Simulation summary

V(Y)^0 (next to 3 In, 3 Sn and 2 Y) in hexagonal Y10In3Sn3 (P-62m, #189) (periodic cell with 32 atoms) was studied in HSE12, where its average DOS within approximately ±0.4 eV of the Fermi level equals 0.561 states/eV per atom. Pb(Sb) (7-fold site) in orthorhombic RbSb (P2_12_12_1, #19) (1 out of 16) was studied in r2SCAN+rVV10, where its net magnetic moment of the simulation cell (spin only) equals 1 Bohr magnetons and its maximum site-projected spin moment equals 0.258 Bohr magnetons. Within rev-vdW-DF2, V(Se)^0 in trigonal Hf2ZrS4Se2 (P-3m1, #164) (supercell size: 36 atoms, reference: pure elements) (remark: doubtful) is found to have a formation energy E_f of 3.17 eV. Within r2SCAN meta-GGA, Ga(Al)^0 (next to 4 N) in monoclinic Ga4Al2N5P (Cm, #8) (periodic cell with 36 atoms) is found to have an average outward displacement of the defect's nearest neighbors of 0.049 Å and a largest displacement of a host atom of 0.053 Å. Within BLYP, TaIrGe (Pnma) is found to have an average DOS within approximately ±0.4 eV of the Fermi level of 0.380 states/eV per atom. The (11-20) face of rhombohedral Al2NP (R3m, #160) (6.9 Å slab) was studied in r2SCAN meta-GGA, where its computed energy gap equals 1.81 eV. Within r2SCAN+SOC, the (010) face of orthorhombic Ir5RhAl6 (Cmmm, #65) (6.3 Å slab) is found to have a surface energy of 2.12 J m⁻². V(Co)^0 (site 2 of 2) in hexagonal NbWCo6 (P-6m2, #187) (periodic cell with 24 atoms) was studied in DFT (PBEsol), where its average DOS within approximately ±0.4 eV of the Fermi level equals 0.971 states/eV per atom, its spin polarization P close to the Fermi level equals -2.04 % and its maximum site-projected spin moment equals 0.104 Bohr magnetons. hexagonal LaPdGa (P-62m, #189) was studied in DFT (PBEsol), where its average DOS within approximately ±0.2 eV of the Fermi level equals 0.656 states/eV per atom, its polycrystalline shear modulus in the Voigt-Reuss-Hill approximation equals 33.98 GPa, its Hill Young's modulus EH equals 90.44 GPa, its C11 equals 117.5 GPa, its C12 equals 58.80 GPa and its C13 equals 77.89 GPa. Pb substituting for Al in Hf2ZrAl (P4/mmm) (1 in 8) was studied in r2SCAN meta-GGA, where its substitution energy equals 0.64 eV. MgTaRuIr (F-43m) was studied in r2SCAN meta-GGA, where its lattice parameter a equals 6.234 Å. Within r2SCAN meta-GGA, tetragonal Cd4FeOSe4 (I-4, #82) is found to have a ΔHf of -0.71 eV atom⁻¹.